IrTe2(001) slab (No. 12), thickness t = 8.8 Å by DFT (r2SCAN) => D(E) averaged from about 0.2 eV below to about 0.2 eV above EF 0.289 states/eV per atom
TaNbN2(100) slab (No. 44), thickness t = 4.4 Å by DFT (PBE) => D(E) averaged from about 0.2 eV below to about 0.2 eV above EF 0.881 states/eV per atom
L10 NiCu(110) slab, thickness t = 10.6 Å by DFT (PBE) (remark: doubtful) => D(E) averaged from about 0.2 eV below to about 0.2 eV above EF 1.428 states/eV per atom
Ga2NAs (No. 156) by PBE+D3(BJ) => D(E) averaged from about 0.2 eV below to about 0.2 eV above EF 0.142 states/eV per atom
HfTiGeSi3(100) slab (No. 5), thickness t = 4.3 Å by DFT (PBE) => D(E) averaged from about 0.2 eV below to about 0.2 eV above EF 0.575 states/eV per atom
CoAl(10-10) slab (No. 166), thickness t = 5.5 Å by DFT (PBE) => D(E) averaged from about 0.2 eV below to about 0.2 eV above EF 0.880 states/eV per atom, spin polarisation near the Fermi level -35.19 %, largest single-site spin moment (m_max) 1.507 μ_B
ZrTi2N3(010) slab (No. 71), thickness t = 8.7 Å by DFT (PBEsol) => D(E) averaged from about 0.2 eV below to about 0.2 eV above EF 0.467 states/eV per atom
TaGa3 (I4/mmm) by DFT (r2SCAN) => D(E) averaged from about 0.2 eV below to about 0.2 eV above EF 0.151 states/eV per atom
Sb2Te3 (No. 71) by DFT (PBE) => D(E) averaged from about 0.2 eV below to about 0.2 eV above EF 0.652 states/eV per atom
WC-type MoN (No. 187) by DFT (r2SCAN) => D(E) averaged from about 0.2 eV below to about 0.2 eV above EF 0.517 states/eV per atom, mean Fermi speed 6.587 10⁵ m/s
tetragonal LaC2(110) slab, thickness t = 11.2 Å by DFT (LDA) => D(E) averaged from about 0.2 eV below to about 0.2 eV above EF 0.369 states/eV per atom
MnP-type NiSi(001) slab, thickness t = 5.6 Å by DFT (LDA) => D(E) averaged from about 0.2 eV below to about 0.2 eV above EF 0.601 states/eV per atom
Zr4AlPb(11-20) slab (No. 187), thickness t = 10.0 Å by DFT (PBEsol) => D(E) averaged from about 0.2 eV below to about 0.2 eV above EF 0.953 states/eV per atom
Pd4Se(001) slab (No. 114), thickness t = 5.6 Å by DFT (PBEsol) => D(E) averaged from about 0.2 eV below to about 0.2 eV above EF 0.816 states/eV per atom
IrRhAl2(110) slab (No. 123), thickness t = 8.4 Å by DFT (r2SCAN) => D(E) averaged from about 0.2 eV below to about 0.2 eV above EF 0.405 states/eV per atom
GaAl(100) slab (No. 39), thickness t = 18.3 Å by DFT (PBE) (remark: doubtful) => D(E) averaged from about 0.2 eV below to about 0.2 eV above EF 0.198 states/eV per atom
Th2Al(101) slab (No. 140), thickness t = 11.2 Å by DFT (r2SCAN) => D(E) averaged from about 0.2 eV below to about 0.2 eV above EF 1.187 states/eV per atom
FePt2Hg(110) slab (No. 123), thickness t = 8.1 Å by DFT (r2SCAN) => D(E) averaged from about 0.2 eV below to about 0.2 eV above EF 0.628 states/eV per atom
L10 PtZn by DFT (LDA) => D(E) averaged from about 0.2 eV below to about 0.2 eV above EF 0.224 states/eV per atom, mean Fermi speed 11.15 10⁵ m/s
NiFe (P4mm), (110) surface, 5.3 Å film by DFT (PBE) => D(E) averaged from about 0.2 eV below to about 0.2 eV above EF 1.171 states/eV per atom, spin polarisation near the Fermi level -63.43 %, largest single-site spin moment (m_max) 3.003 μ_B
NiCu6(100) slab (No. 12), thickness t = 8.4 Å by DFT (PBE) => D(E) averaged from about 0.2 eV below to about 0.2 eV above EF 0.443 states/eV per atom
B19 TiAu martensite(110) slab, thickness t = 6.1 Å by RPBE => D(E) averaged from about 0.2 eV below to about 0.2 eV above EF 1.036 states/eV per atom, spin polarisation near the Fermi level 20.67 %, largest single-site spin moment (m_max) 0.862 μ_B
WGeSi(100) slab (No. 12), thickness t = 12.0 Å by DFT (PBEsol) => D(E) averaged from about 0.2 eV below to about 0.2 eV above EF 0.628 states/eV per atom
PdInSn2(11-20) slab (No. 164), thickness t = 4.5 Å by DFT (PBEsol) => D(E) averaged from about 0.2 eV below to about 0.2 eV above EF 0.524 states/eV per atom
SrAl4, film, in (100) orientation,, thickness ≈ 11 Å by DFT (PBEsol) => D(E) averaged from about 0.2 eV below to about 0.2 eV above EF 0.390 states/eV per atom
W3Ge2Si4 (No. 42) by DFT (PBE) => D(E) averaged from about 0.2 eV below to about 0.2 eV above EF 0.129 states/eV per atom
NiAs-type CrTe(10-10) slab (No. 194), thickness t = 3.5 Å by DFT (r2SCAN) => D(E) averaged from about 0.2 eV below to about 0.2 eV above EF 0.326 states/eV per atom, spin polarisation near the Fermi level 100 %, largest single-site spin moment (m_max) 3.942 μ_B
NiPdSi2(100) slab (No. 31), thickness t = 6.8 Å by DFT (PBEsol) => D(E) averaged from about 0.2 eV below to about 0.2 eV above EF 0.394 states/eV per atom
L12 HfAl3(111) slab (No. 221), thickness t = 21.1 Å by DFT (PBEsol) => D(E) averaged from about 0.2 eV below to about 0.2 eV above EF 0.401 states/eV per atom
SrSnP, film, in (100) orientation,, approximately 9 Å thick, indexed in the ordered unit cell, with Ga on the outermost Sn sites by DFT (r2SCAN) (remark: doubtful) => D(E) averaged from about 0.2 eV below to about 0.2 eV above EF 0.260 states/eV per atom
WAlN2(11-20) slab (No. 156), thickness t = 9.0 Å by DFT (PBE) => D(E) averaged from about 0.2 eV below to about 0.2 eV above EF 0.268 states/eV per atom
ZrB12(001) slab (No. 225), thickness t = 7.4 Å by DFT (PBEsol) => D(E) averaged from about 0.2 eV below to about 0.2 eV above EF 0.226 states/eV per atom